Task: estimate the r²SCAN result for ZnHgSe2 (P3m1) (-1.6% isotropic strain within the (10-10) plane).
Answer: calculated bandgap energy 0.26 eV